Calculated properties

r2SCAN predicts that orthorhombic KHg2 (Imma) (relaxed using the r2SCAN functional, a the shortest axis and c the longest) has an areal ballistic conductance for transport normal to the (001) plane of 0.371 ×10¹⁵ S/m², an areal ballistic conductance for transport normal to the (100) plane of 0.412 ×10¹⁵ S/m², an areal ballistic conductance for transport normal to the (010) plane of 0.458 ×10¹⁵ S/m², an areal ballistic conductance for transport normal to the (110) plane of 0.424 ×10¹⁵ S/m², an areal ballistic conductance for transport normal to the (101) plane of 0.396 ×10¹⁵ S/m² and an areal ballistic conductance for transport normal to the (011) plane of 0.401 ×10¹⁵ S/m². scalar-relativistic ωB97M-V predicts that the isolated neutral Kr–Rb diatomic system (lowest electronic state found, head-on collision, vs. center-of-mass energy) (remark: not checked against measurements) has a distance of closest approach r0 at E = 1000 eV of 0.627 Å and a distance of closest approach r0 at E = 3000 eV of 0.4429 Å. scalar-relativistic LDA gives an isolated pair of neutral Co and Sr atoms (lowest electronic state found, head-on collision, by centre-of-mass energy) (remark: not checked against measurements) a distance of closest approach r0 at E = 1000 eV of 0.586 Å and a distance of closest approach r0 at E = 3000 eV of 0.407 Å. r2SCAN gives a C dangling bond (backed by three Si, a C adatom over a second-layer C) near the interface of nitrided SiO2 on the polar faces of 4H-SiC (0.5 Å into the amorphous SiO2 from interface 1, the Si face, (0001), of 4H-SiC against nitrided SiO2, total charge +1, reaction: C-H + H on an anion → bare C + H2) (remark: one path at one site in one model; the bonds that change differ from those named; an end point may not be fully relaxed; more than one step, with one saddle converged; the path dips below its start; the reactants have a lower arrangement; the same calculation in HSE06 missed its lab check) a forward activation energy of 1.06 eV. RPBE ΔSCF on r²SCAN+rVV10 geometries gives an N atom (bonded to 2 C and Sn; one of 3 alike) of gaseous tris(dimethylamido)(isopropyl)tin (Sn(iPr)(NMe2)3) (molecule in isolation) a N 1s core ionization energy (vacuum-level reference, calibrated using one measured peak) of 403.10 eV and a ΔEB(N 1s) relative to N bound to 3 H in NH3(g) of -2.42 eV. r2SCAN gives an O atom (bonded to 3 In and 1 Zn; 3.12 Å from the defect) (the higher in shift of 2 such) at an O vacancy holding one H (charge +1; as H on metal; the missing O was bonded to 3 In and 1 Zn; nearest metals In at 2.0 Å, In at 2.4 Å, In at 2.5 Å, Zn at 2.9 Å and In at 3.4 Å) in amorphous In-Ga-Zn-O (In:Ga:Zn = 5:1:3) (remark: not checked against measurements; a learned potential made the glass; the structure isn't a minimum in HSE06; without the cell's charged background, about 0.2 eV higher per unit of positive charge; with the core hole its sign may differ) an O 1s BE shift (initial state only) vs. mean O BE of the defect-free film of 0.18 eV and a change in the atom's initial-state O 1s binding energy on introducing the defect of -0.02 eV. transition-state theory on rev-vdW-DF2//r²SCAN+rVV10 (no better than guessing on published processes) gives the initial uptake of GeCl4 with no inhibitor on bare Si(100), with buckled dimers (p(2×2)) versus amorphous Al2O3 with 7.2 OH per nm² (precursor at 10 Pa) (remark: this method missed its lab check on sticking probabilities; first steps on ideal surfaces, not a film's selectivity; one patch of a glass that a learned potential made; the slab has a lower form; this approach missed its lab check on selectivity; uptake on bare Si may be too low) a log10 uptake rate ratio (bare Si to Al2O3) at 400 °C of -0.1, a log10 uptake rate ratio (bare Si to Al2O3) at 500 °C of 0.1 and a log10 uptake rate ratio (bare Si to Al2O3) at 600 °C of 0.2. r2SCAN gives the nitrogen interstitial in baddeleyite (zirconium dioxide) (charge -1, on the O site with 3 Zr at 2.05 to 2.16 Å, atom: Zr with 1 N at 2.11 Å and 7 O at 2.12 to 2.32 Å, 2.1 Å from the defect) a ground-state Bader charge of Zr of 2.60 e and a defect-induced change in the Bader charge on zirconium of -0.06 e. PBEsol ΔSCF on r²SCAN geometries gives a substitutional fluorine impurity at the oxygen site paired with the oxygen vacancy in monoclinic hafnia (charge +1, on the O site with 4 Hf at 2.14 to 2.25 Å and the O site with 3 Hf at 2.04 to 2.14 Å, atom: O with 4 Hf at 2.12 to 2.29 Å, 2.5 Å from the defect) (remark: such values missed their lab check) an O 1s binding energy shift with respect to the corresponding site in the pristine bulk of 0.40 eV and an O 1s core-level binding energy shift relative to the average over O sites in the perfect crystal of 0.63 eV. ωB97X-D3(BJ) gives the transition state for Al(CH3)3 + SiH(NH2)3 → AlH(CH3)2 + Si(CH3)(NH2)3 in the gas phase (singlet path; second reactant: a molecular model of a hydride on nitride; surface modeled: silicon nitride) (remark: another of the model's groups binds in the highest saddle, which may lie too low) an imaginary-mode wavenumber (magnitude) of 155 cm⁻¹, an Al···N separation in the additional bonding contact between the reactants of 1.93 Å, a Mayer bond order of the additional Al–N bond between the two reactants of 0.69, an Al···Si separation in the additional bonding contact between the reactants of 2.58 Å, a Mayer bond order of the additional Al–Si bond between the two reactants of 0.23 and a net Hirshfeld charge on the first reactant moiety of 0.04 e. transition-state theory on rev-vdW-DF2//r²SCAN+rVV10 (no better than guessing on published processes) gives the initial uptake of (cyclopentadienyl)trimethoxohafnium with no inhibitor on Cu(111) (bare) versus the hydroxylated monoclinic ZrO2(-111) surface (4.5 bridging OH groups per nm²) (precursor pressure of 10 Pa) (remark: this method missed its lab check on sticking probabilities; first steps on ideal surfaces, not a film's selectivity; the limits are for a further step that takes 1 s or no time; this approach missed its lab check on selectivity; uptake on ZrO2 may be too high) a log10 uptake-rate ratio, Cu(111) over ZrO2, at 150 °C (lower bound) of -7.9, a log10 uptake-rate ratio, Cu(111) over ZrO2, at 250 °C (lower bound) of -10.0, a log10 uptake-rate ratio, Cu(111) over ZrO2, at 350 °C (lower bound) of -11.3, an upper estimate of log10 of the uptake rate on Cu(111) relative to ZrO2 at 150 °C of -6.7, an upper estimate of log10 of the uptake rate on Cu(111) relative to ZrO2 at 250 °C of -7.0 and an upper estimate of log10 of the uptake rate on Cu(111) relative to ZrO2 at 350 °C of -7.1. r2SCAN gives Ge-site-doped SiGe (F-43m) with 3.7×10²⁰ Ga atoms per cm³ (1.56% of that sublattice) (atomically ordered alloy, neutral dopants on a regular lattice, r2SCAN cell of the dopant-free crystal, SOC off) (remark: not checked against measurements) a band velocity renormalization v/v_undoped at the Fermi surface (corrected for Brillouin-zone folding) of 0.99, a spectral weight retained by the unfolded band at EF of 95 %, a Ga contribution to the band at the Fermi level of 2.7 % and a fraction of the band on the replaced host atom prior to doping, at the Fermi surface of 0.9 %.